Simulation summary

At the DFT (r2SCAN) level, Pd4 Sc3 Y1 (P4/mmm) shows a B$_0$ of 114 GPa.
At the DFT (r2SCAN) level, Ba1 H6 La1 Mn1 (F$\bar{4}$3m) shows a ΔE(VB1–VB2) of 0.00 eV.